Calculated properties

Formula  Symmetry  Theory  Bulk elastic modulus [GPa]
hexagonal lanthanum copper arsenide (LaCuAs)  P-6m2, No. 187  SevenNet-0 (machine-learned potential)  83